Simulation summary

At the HSE06 level, a gallium dopant on a zinc site (Ga_Zn) in wurtzite ZnO (charge +1) shows a distance from Ga to O (the 4 nearest O) of 1.87 Å and a stretching force constant between Ga and O (the 4 nearest O) of 10.2 eV/Å².
At the r²SCAN level, alpha-Ga₂O₃ [R3̄c] shows a distance from Ga to O (the 3 nearest O) of 1.93 Å, a stretching force constant between Ga and O (the 3 nearest O) of 6.8 eV/Å², a distance from Ga to O (the 4th to 6th nearest O) of 2.07 Å and a stretching force constant between Ga and O (the 4th to 6th nearest O) of 1.5 eV/Å².